{"compound": "CaSn3Cl8", "space_group": "R-3m", "method": "r²SCAN+rVV10", "density of states effective mass for electrons [m_0]": 1.2, "effective density of states for electrons at T = 300 K [per cm³]": 3.1e+19, "spacing of the two lowest CBs [eV]": 0.65, "effective mass of holes [m_0]": 1.9, "hole DOS effective mass [m_0]": 5.1, "Nv at 300 K [per cm³]": 2.9e+20}
{"compound": "Ba5Ga5Sb", "space_group": "P-6m2", "method": "r2SCAN meta-GGA", "remark": "metallic, and in good metals electrons carry most of the heat", "ratio of bulk modulus to shear modulus": 1.50, "P-wave velocity VP [km s⁻¹]": 3.34, "vt [km s⁻¹]": 1.98, "average sound velocity [km s⁻¹]": 2.20, "Debye temperature (ΘD) [K]": 208, "lower limit of lattice thermal conductivity [W/mK]": 0.41}
{"compound": "CsCaI2Cl", "space_group": "P4/mmm", "method": "r²SCAN+rVV10", "cesium 5p occupation number per atom": 6.0, "occupied Cs 5p band center relative to the valence band maximum [eV]": -7.17, "iodine 5p occupation number per atom": 5.7, "occupied I 5p band center relative to the valence band maximum [eV]": -1.00, "chlorine 3p occupation number per atom": 5.8, "occupied Cl 3p band center relative to the valence band maximum [eV]": -1.97}
{"compound": "SrRhH5", "space_group": "Pbcm", "method": "r2SCAN meta-GGA", "stiffness matrix element C44 [GPa]": 33.4, "stiffness matrix element C55 [GPa]": 28.8, "stiffness matrix element C66 [GPa]": 24.5}
{"compound": "CoMnSe4", "space_group": "P2/m", "method": "r²SCAN+rVV10", "DOS at EF [per eV per atom]": 0.42}
{"compound": "C2H8NO5P", "space_group": "P21/c", "method": "r²SCAN+rVV10", "ΔEf [eV per atom]": -1.01}
{"compound": "K2S6Tc3", "space_group": "C2/c", "method": "HSE06 hybrid DFT", "calculated minimum direct band gap [eV]": 1.77, "calculated Eg^SOC [eV]": 1.76}
{"compound": "BiInSn3", "space_group": "Pnma", "method": "r²SCAN+rVV10", "In 5s projected DOS at the Fermi level (states/eV per In atom)": 0.12, "In 5p projected DOS at the Fermi level (states/eV per In atom)": 0.29, "Sn 5s projected DOS at the Fermi level (states/eV per Sn atom)": 0.085, "Sn 5p projected DOS at the Fermi level (states/eV per Sn atom)": 0.40, "Bi 6s projected DOS at the Fermi level (states/eV per Bi atom)": 0.034, "Bi 6p projected DOS at the Fermi level (states/eV per Bi atom)": 0.50}
{"compound": "BrCrSe", "space_group": "Pmmn", "method": "r²SCAN+rVV10", "magnetization [T]": 0.49}
{"compound": "MoNbW", "space_group": "I4mm", "method": "r2SCAN meta-GGA", "elastic shear modulus [GPa]": 113, "E [GPa]": 296, "Poisson ratio (ν)": 0.31, "D_calc [g cm⁻³]": 12.6, "hydrostatic bulk modulus [GPa]": 254, "universal anisotropy index A^U": 0.19}
{"compound": "Au2Gd5Sb", "space_group": "I4/mcm", "method": "r2SCAN meta-GGA", "DOS at EF [per eV per atom]": 0.91}
{"compound": "Li2CeTeO6", "space_group": "R-3", "method": "r2SCAN meta-GGA", "cell volume per atom [Å³/atom]": 11.9}
{"compound": "Cl6ErGd", "space_group": "C2", "method": "r²SCAN+rVV10", "ΔEf [eV per atom]": -2.65}
{"compound": "Ti4InSbN2", "space_group": "P-6m2", "method": "r2SCAN meta-GGA", "plasma energy ħω_p [eV]": 3.51, "RMS Fermi velocity [×10⁵ m/s]": 2.88, "ρ0 × λ [×10⁻¹⁶ Ω m²]": 13.0, "ωp,min [eV]": 2.28, "ωp,max [eV]": 3.99, "resistivity × MFP along the best axis [×10⁻¹⁶ Ω m²]": 9.92}
{"compound": "IrMgPdZn", "space_group": "Pmmm", "method": "r2SCAN meta-GGA", "bulk modulus [GPa]": 163}
{"compound": "Zr4Ti2Zn3C3", "space_group": "C2/c", "method": "r2SCAN meta-GGA", "cell volume per atom [Å³/atom]": 15.6}
{"compound": "Cm4Rh3Cu", "space_group": "Pmm2", "method": "r2SCAN meta-GGA", "Cm 6d orbital occupancy per atom": 2.1, "Cm 6d band centre vs. EF (occupied states) [eV]": -2.41, "Cm 5f orbital occupancy per atom": 7.1, "Cm 5f band centre vs. EF (occupied states) [eV]": -3.35, "rhodium 4d occupation number per atom": 8.4, "occupied Rh 4d band centre relative to EF [eV]": -2.40}
{"compound": "AuSbY", "space_group": "P63/mmc", "system": "Sb-121 Mossbauer data", "method": "r2SCAN meta-GGA", "Sb isomer shift δ (vs. InSb) [mm/s]": 1.51, "Sb Mössbauer quadrupole coupling constant e²qQ [mm/s]": 3.56, "Vzz at the Sb nucleus [×10²¹ V/m²]": -8.12, "Sb quadrupolar asymmetry parameter ηQ": 0.00}
{"compound": "Ba3Ge2Si2", "space_group": "C2/m", "method": "r2SCAN meta-GGA", "ΔEf [eV per atom]": -0.55}
{"compound": "Cs2BaI2Cl2", "space_group": "I4/mmm", "method": "HSE06 hybrid DFT", "calculated band gap [eV]": 4.99}
{"compound": "Ga5Sn", "space_group": "Cmmm", "method": "r2SCAN meta-GGA", "average QTAIM atomic volume of Ga [Å3]": 18.8, "average QTAIM atomic volume of Sn [Å3]": 24.1}
{"compound": "Sr5RhCl5", "space_group": "C2/m", "method": "r²SCAN+rVV10", "density of states effective mass for electrons [m_0]": 2.4, "effective density of states for electrons at T = 300 K [per cm³]": 9.3e+19, "splitting between the lowest CB and the next like-spin CB [eV]": 0.14, "effective mass of holes [m_0]": 0.95, "hole DOS effective mass [m_0]": 1.4, "Nv at 300 K [per cm³]": 4.4e+19}
{"compound": "Mg13Sc3", "space_group": "Amm2", "method": "r2SCAN meta-GGA", "ε1 at 633 nm": -14, "optical dielectric constant (imaginary part, 633 nm)": 17}
{"compound": "CeNaO6Ti2", "space_group": "Pmn21", "method": "r²SCAN+U", "electron effective mass along the a axis [m_0]": 0.66, "effective electron mass in the b direction [m_0]": 1.5, "effective electron mass in the c direction [m_0]": 1.5}